Simulation summary

crystal, space group, method, remark, ω_max(Γ) [cm⁻¹]
monoclinic zinc tantalate, No. 12, DFT (r2SCAN), has imaginary modes; without LO-TO splitting, 875
tetragonal Ba3PtO5, No. 127, DFT (r2SCAN), has imaginary modes; without LO-TO splitting, 666
CaCoGe2O6, C2/c, r²SCAN+U, without LO-TO splitting, 835
rhombohedral Tl2Pb(SeO4)2, No. 166, r²SCAN+rVV10, has imaginary modes; without LO-TO splitting, 867
Cs3MnI5, I4/mcm, r²SCAN+U+rVV10, without LO-TO splitting, 203
SrCu2Ge2, I4/mmm, DFT (r2SCAN), without LO-TO splitting, 205
monoclinic Sr3CuPtO6, No. 15, DFT (r2SCAN), without LO-TO splitting, 621
KYbP3O9, P-6c2, DFT (r2SCAN), without LO-TO splitting, 1296
CsNaHfO3, Cmcm, DFT (r2SCAN), without LO-TO splitting, 716
Sr2CoRuO6, C2/m, r²SCAN+U, without LO-TO splitting, 760
tetragonal tantalum tetratelluride, No. 130, r²SCAN+rVV10, without LO-TO splitting, 185
MgHgSi2P4, I-4, DFT (r2SCAN), without LO-TO splitting, 479